formula  space group  case  method  remark  result
AlB<sub>2</sub>N<sub>3</sub>  P3m1  (11-20)-oriented surface, film thickness 4.1 Å  GGA-PBEsol  -  mean nearest-neighbour (NN) spacing 1.540 Å; separation of the film's two opposite outermost atomic planes 3.126 Å; separation of the closest pair of atoms 1.444 Å
YLa<sub>3</sub>  P6<sub>3</sub>/mmc  (0001)-oriented surface, film thickness 6.0 Å  GGA-PBE  -  mean nearest-neighbour (NN) spacing 3.476 Å; separation of the film's two opposite outermost atomic planes 2.822 Å; separation of the closest pair of atoms 3.476 Å
Bi<sub>2</sub>Th  P4/nmm  (100)-oriented surface, film thickness 4.5 Å  r²SCAN  -  mean nearest-neighbour (NN) spacing 3.121 Å; separation of the film's two opposite outermost atomic planes 3.919 Å; separation of the closest pair of atoms 3.106 Å
hexagonal NbSi<sub>2</sub>  -  (0001)-oriented surface, film thickness 4.4 Å  GGA-PBEsol  -  mean nearest-neighbour (NN) spacing 2.563 Å; separation of the film's two opposite outermost atomic planes 2.295 Å; separation of the closest pair of atoms 2.563 Å
rock-salt LiCl  Fm-3m  (001)-oriented surface, film thickness 10.2 Å  GGA-PBEsol  doubtful  mean nearest-neighbour (NN) spacing 2.485 Å; separation of the closest pair of atoms 2.438 Å
MgCdTe<sub>2</sub>  P3m1  (11-20)-oriented surface, film thickness 11.4 Å  GGA-PBEsol  -  mean nearest-neighbour (NN) spacing 2.758 Å; separation of the film's two opposite outermost atomic planes 9.565 Å; separation of the closest pair of atoms 2.714 Å
BPC<sub>2</sub>  -  (110) slab, ~11 Å slab cut parallel to {112} of the tetragonal parent structure, with Al occupying the outermost B sites  GGA-PBEsol  -  mean nearest-neighbour (NN) spacing 1.672 Å; z<sub>max</sub> − z<sub>min</sub> of the atomic positions 11.97 Å; nearest-neighbor distance between a substituted site and the rest of the film 2.055 Å
CuInSSe  P3m1  (11-20) surface, 4.0 Å film  GGA-PBE  -  mean nearest-neighbour (NN) spacing 2.350 Å; separation of the film's two opposite outermost atomic planes 2.707 Å; separation of the closest pair of atoms 2.289 Å